Computed values

Task: estimate the DFT-HSE06 result for orthorhombic Mo3Cr in Immm, orthorhombic.
Answer: lowest ω_opt(Γ) (< 0 if imaginary) 155.7 cm⁻¹

Q: What does HISS give for tetragonal Mg2YCo2 in I4/mmm, tetragonal (remark: doubtful: it relaxed to a cell whose proportions differ from the given one's by over 8%)?
A: The lowest ω_opt(Γ) (< 0 if imaginary) is 93.44 cm⁻¹.

Task: estimate the DFT-PBEsol result for ScHf2B6 in P6/mmm.
Answer: lowest ω_opt(Γ) (< 0 if imaginary) 179.4 cm⁻¹, ρph(300 K) in the ab plane 5.348 μΩ-cm, c-axis electron-phonon resistivity at 300 K 6.625 μΩ-cm, λe-ph 0.189 and electron mean free path λ (300 K) 25.86 nm

Q: What does rVV10 give for trigonal Ga4TeS3 in P3m1, trigonal (-2.25% biaxial (0001) strain at constant perpendicular cell length)?
A: The lowest ω_opt(Γ) (< 0 if imaginary) is 22.10 cm⁻¹.

Q: What does DFT-PBEsol give for tetragonal CuZr2As3 in P-4m2, tetragonal?
A: The lowest ω_opt(Γ) (< 0 if imaginary) is 69.11 cm⁻¹.

Q: What does PET-MAD-S 1.6 (machine-learned potential) give for WPd2 in Immm (+3% biaxial strain in the (001) plane)?
A: The lowest ω_opt(Γ) (< 0 if imaginary) is 94.59 cm⁻¹.

Task: estimate the PBEsol+D3(BJ) result for wurtzite InSb in P63mc, hexagonal (+4.5% [0001]/[1-100] shear strain) (remark: doubtful: differences from other cells or methods may come from unequal k-meshes, smearings or other settings).
Answer: lowest ω_opt(Γ) (< 0 if imaginary) 22.61 cm⁻¹

Task: estimate the DFT-r2SCAN result for monoclinic Li2SnGeSe3S in Cm, monoclinic.
Answer: lowest ω_opt(Γ) (< 0 if imaginary) 50.79 cm⁻¹, direction-averaged optical dielectric constant 7.308 and zero-frequency electronic refractive index (directional average) 2.703

Task: estimate the DFT-PBEsol result for monoclinic PbCd3Se4 in Cm, monoclinic.
Answer: lowest ω_opt(Γ) (< 0 if imaginary) 27.46 cm⁻¹, direction-averaged optical dielectric constant 8.972 and zero-frequency electronic refractive index (directional average) 2.995

Task: estimate the DFT-PBEsol result for rhombohedral YInSTe in R3m, rhombohedral.
Answer: lowest ω_opt(Γ) (< 0 if imaginary) 58.79 cm⁻¹, direction-averaged optical dielectric constant 11.65, c-axis phonon thermal conductivity κph at T = 300 K 0.887 W m⁻¹ K⁻¹ and zero-frequency electronic refractive index (directional average) 3.413

Task: estimate the DFT-PBEsol result for rhombohedral LuCuSe2 in R-3m, rhombohedral.
Answer: lowest ω_opt(Γ) (< 0 if imaginary) 55.28 cm⁻¹

Task: estimate the DFT-PBEsol result for rhombohedral SrAg4Sb2 in R-3m, rhombohedral (ε = +3% along [11-20], all other strain components zero).
Answer: lowest ω_opt(Γ) (< 0 if imaginary) 32.86 cm⁻¹

Task: estimate the PET-OMAD-S (machine-learned potential) result for orthorhombic V5Si in Cmmm, orthorhombic (P = 1.5 GPa).
Answer: lowest ω_opt(Γ) (< 0 if imaginary) 161.5 cm⁻¹

Q: What does DFT-HSE06 give for orthorhombic Sc3GeTe2 in Immm, orthorhombic (at the lattice parameters of Sc3SiTe2)?
A: The lowest ω_opt(Γ) (< 0 if imaginary) is 73.05 cm⁻¹.

Q: What does DFT-PBEsol give for wolframite-type MgWO4 in P2/c (+2% biaxial strain in the (001) plane, other dimensions held)?
A: The lowest ω_opt(Γ) (< 0 if imaginary) is 87.54 cm⁻¹.

Q: What does r2SCAN+D3(BJ) give for monoclinic CuAlSe2 in Pm, monoclinic (P = 0.5 GPa)?
A: The lowest ω_opt(Γ) (< 0 if imaginary) is 53.55 cm⁻¹.

Task: estimate the DFT-HSE06 result for Y2CuSn in P4/mmm (on the lattice of Y2AgSn).
Answer: lowest ω_opt(Γ) (< 0 if imaginary) 35.55 cm⁻¹

Q: What does vdW-DF3-opt2 give for Cd2SiO4 in I4/mmm?
A: The lowest ω_opt(Γ) (< 0 if imaginary) is 96.97 cm⁻¹.

Q: What does DFT-r2SCAN give for B3GaP4 in P3m1?
A: The lowest ω_opt(Γ) (< 0 if imaginary) is 99.53 cm⁻¹.

Task: estimate the DFT-r2SCAN result for orthorhombic Sr2Mg3O5 in Immm, orthorhombic (ε_[001] = -0.8%, uniaxial).
Answer: lowest ω_opt(Γ) (< 0 if imaginary) -92.77 cm⁻¹, direction-averaged optical dielectric constant 3.429 and zero-frequency electronic refractive index (directional average) 1.852

Task: estimate the PET-OMAD-S (machine-learned potential) result for tetragonal MgNbSb in P4/nmm, tetragonal.
Answer: lowest ω_opt(Γ) (< 0 if imaginary) 87.04 cm⁻¹

Q: What does Stillinger-Weber (force field) give for Cd5ZnSSe5 in R3 (-1% biaxial strain in the (0001) plane)?
A: The lowest ω_opt(Γ) (< 0 if imaginary) is 78.44 cm⁻¹.

Q: What does DFT-PBEsol give for tetragonal CdZnO2 in P-4m2, tetragonal?
A: The lowest ω_opt(Γ) (< 0 if imaginary) is 93.24 cm⁻¹, the lattice thermal conductivity at 300 K, averaged over x, y and z is 16.81 W m⁻¹ K⁻¹, the κL (⊥ c, 300 K) is 18.89 W m⁻¹ K⁻¹ and the direction-averaged lattice contribution to the thermal conductivity at 300 K with every element isotopically pure is 17.72 W m⁻¹ K⁻¹.

Task: estimate the rVV10 result for monoclinic VMoNbS6 in Cm, monoclinic (-2% biaxial strain parallel to (001)).
Answer: lowest ω_opt(Γ) (< 0 if imaginary) 117.6 cm⁻¹

Task: estimate the PET-OMAD-S (machine-learned potential) result for tetragonal In2Ga5Sb7 in I-4m2, tetragonal.
Answer: lowest ω_opt(Γ) (< 0 if imaginary) 30.75 cm⁻¹, lattice thermal conductivity at 300 K, averaged over x, y and z 9.513 W m⁻¹ K⁻¹, κL (⊥ c, 300 K) 11.09 W m⁻¹ K⁻¹ and direction-averaged lattice contribution to the thermal conductivity at 300 K with every element isotopically pure 9.600 W m⁻¹ K⁻¹

Task: estimate the DFT-HSE06 result for LuCoIrGe2 in I-4m2 (-0.75% biaxial strain in the (001) plane).
Answer: lowest ω_opt(Γ) (< 0 if imaginary) 98.32 cm⁻¹

Task: estimate the DFT-r2SCAN result for Sc2InN3 in P-3m1 (+0.5% uniaxial strain along [0001]).
Answer: lowest ω_opt(Γ) (< 0 if imaginary) 122.4 cm⁻¹, lattice thermal conductivity at 300 K, averaged over x, y and z 13.60 W m⁻¹ K⁻¹, κL (⊥ c, 300 K) 15.04 W m⁻¹ K⁻¹, c-axis phonon thermal conductivity κph at T = 300 K 10.70 W m⁻¹ K⁻¹ and direction-averaged lattice contribution to the thermal conductivity at 300 K with every element isotopically pure 13.61 W m⁻¹ K⁻¹

Q: What does DFT-r2SCAN give for monoclinic Lu2BiAsO8 in C2, monoclinic (-2.4% biaxial strain parallel to (001))?
A: The lowest ω_opt(Γ) (< 0 if imaginary) is 91.95 cm⁻¹, the direction-averaged optical dielectric constant is 4.591 and the zero-frequency electronic refractive index (directional average) is 2.143.

Q: What does PET-MAD-S 1.6 (machine-learned potential) give for Cd4HgSeTe4 in I-4 (-1.2% uniaxial strain along [110])?
A: The lowest ω_opt(Γ) (< 0 if imaginary) is 31.31 cm⁻¹.

Task: estimate the HSEsol result for tetragonal HfNi2P2 in I4/mmm, tetragonal.
Answer: lowest ω_opt(Γ) (< 0 if imaginary) 133.5 cm⁻¹

Task: estimate the DFT-PBEsol result for cubic Sc4Sb3Se in Pm-3m, cubic.
Answer: lowest ω_opt(Γ) (< 0 if imaginary) 65.71 cm⁻¹, λe-ph 0.234 and electron mean free path λ (300 K) 9.639 nm

Q: What does DFT-r2SCAN give for tetragonal Ga4GeAs2Se in I-42m, tetragonal (at the lattice parameters of Ga4GeSb2Se)?
A: The lowest ω_opt(Γ) (< 0 if imaginary) is 78.46 cm⁻¹.